{"compound": "La2AlGe", "space_group": "Amm2, No. 38", "method": "r²SCAN", "energy above hull [meV/atom]": 31, "cohesive energy [eV/atom]": 4.58, "states at Fermi level [per eV per atom]": 0.42, "unenhanced Sommerfeld coefficient [mJ/(mol K²)]": 3.96, "density [g/cm³]": 5.57}
{"compound": "MoOF2", "space_group": "I4/m, No. 87", "method": "r²SCAN+U", "energy above hull [meV/atom]": 25, "density [g/cm³]": 4.13}
{"compound": "PdIn5", "space_group": "Pmma, No. 51", "method": "r²SCAN", "energy above hull [meV/atom]": 39}
{"compound": "CrWMoO6", "space_group": "P-31c, No. 163", "method": "r²SCAN+U", "energy above hull [meV/atom]": 20}
{"compound": "Ba2AgNpSe5", "space_group": "Cmc2_1, No. 36", "method": "r²SCAN+rVV10", "energy above hull [meV/atom]": 43}
{"compound": "Ti3TaMn8", "space_group": "P3m1, No. 156", "method": "r²SCAN", "energy above hull [meV/atom]": 2}
{"compound": "Fe3Ga2", "space_group": "C2/m", "method": "r²SCAN", "energy above hull [meV/atom]": 46, "cohesive energy [eV/atom]": 4.01, "states at Fermi level [per eV per atom]": 0.47, "unenhanced Sommerfeld coefficient [mJ/(mol K²)]": 5.55, "density [g/cm³]": 8.05}
{"compound": "RaFeAsO", "space_group": "P4/nmm, No. 129", "method": "r²SCAN", "energy above hull [meV/atom]": 283, "cohesive energy [eV/atom]": 4.10, "states at Fermi level [per eV per atom]": 0.68, "unenhanced Sommerfeld coefficient [mJ/(mol K²)]": 6.40, "density [g/cm³]": 6.50, "formation energy with spin-orbit coupling [eV/atom]": -1.147}
{"compound": "Sm3NS3", "space_group": "Pnma", "method": "r²SCAN", "energy above hull [meV/atom]": 0.0}
{"compound": "Mg2In6Ga", "space_group": "C2/m", "method": "r²SCAN", "energy above hull [meV/atom]": 54}
{"compound": "VCoSi", "space_group": "P2_1/m, No. 11", "method": "r²SCAN", "energy above hull [meV/atom]": 30}
{"compound": "Mn2Ir", "space_group": "Pnma", "method": "r²SCAN", "energy above hull [meV/atom]": 14}
{"compound": "CaBiF6", "space_group": "R-3, No. 148", "method": "r²SCAN", "energy above hull [meV/atom]": 90, "cohesive energy [eV/atom]": 4.12, "formation energy with spin-orbit coupling [eV/atom]": -2.840}
{"compound": "Ba4AuAsI2", "space_group": "P2/m, No. 10", "method": "r²SCAN+rVV10", "energy above hull [meV/atom]": 44, "cohesive energy [eV/atom]": 3.77, "states at Fermi level [per eV per atom]": 0.21, "unenhanced Sommerfeld coefficient [mJ/(mol K²)]": 3.92, "density [g/cm³]": 5.42, "formation energy with spin-orbit coupling [eV/atom]": -1.437}
{"compound": "Nb2Mn3Ru", "space_group": "C2", "method": "r²SCAN", "energy above hull [meV/atom]": 31, "cohesive energy [eV/atom]": 4.92, "states at Fermi level [per eV per atom]": 1.04, "unenhanced Sommerfeld coefficient [mJ/(mol K²)]": 14.76, "density [g/cm³]": 8.41}
{"compound": "ZnIn8", "space_group": "I4/mmm, No. 139", "method": "r²SCAN", "energy above hull [meV/atom]": 78}
{"compound": "Cs3PuNb2O8", "space_group": "P-3m1, No. 164", "method": "r²SCAN+U", "energy above hull [meV/atom]": 3}
{"compound": "V5Al8", "space_group": "Cm, No. 8", "method": "r²SCAN", "energy above hull [meV/atom]": 96}
{"compound": "CaIn6", "space_group": "P4/nbm, No. 125", "method": "r²SCAN", "energy above hull [meV/atom]": 19}
{"compound": "CrFeRuGa", "space_group": "Imm2, No. 44", "method": "r²SCAN", "energy above hull [meV/atom]": 112, "states at Fermi level [per eV per atom]": 0.70, "unenhanced Sommerfeld coefficient [mJ/(mol K²)]": 6.60}
{"compound": "Rb2MgCrF6", "space_group": "I4/mmm, No. 139", "method": "r²SCAN+U", "energy above hull [meV/atom]": 24}
{"compound": "Sr5Si2P", "space_group": "I4/mcm", "method": "r²SCAN", "energy above hull [meV/atom]": 28, "cohesive energy [eV/atom]": 3.41}
{"compound": "YMn4P2", "space_group": "P4_2/mnm, No. 136", "method": "r²SCAN", "energy above hull [meV/atom]": 25}
{"compound": "La2MgPt3Zn4", "space_group": "P-4m2, No. 115", "method": "r²SCAN", "energy above hull [meV/atom]": 54}